Computed values

## MgHgSe2 [#122]
r2SCAN results
calculated band-gap energy: 1.2 eV